{"compound": "gaseous (SiMe2OMe)2O⁺", "system": "doublet, rearranged, cation of: 1,3-dimethoxytetramethyldisiloxane", "method": "ωB97X-D3(BJ)", "vibrational zero-point energy [eV]": 6.504}
{"compound": "gaseous HfEtCl2⁺", "system": "singlet, rearranged, cation of: dichloro(ethyl)hafnium", "method": "ωB97X-D3(BJ)", "vibrational zero-point energy [eV]": 1.794}
{"compound": "gaseous Fe(CO)3", "system": "name: tricarbonyliron", "method": "ωB97X-D3(BJ)", "vibrational zero-point energy [eV]": 0.638, "min. harmonic vib. freq. [cm^-1]": 64, "highest harmonic vibrational frequency [cm^-1]": 2187}
{"compound": "gaseous RuMe4⁺", "system": "doublet, cation of: tetramethylruthenium", "method": "ωB97X-D3(BJ)", "vibrational zero-point energy [eV]": 3.903}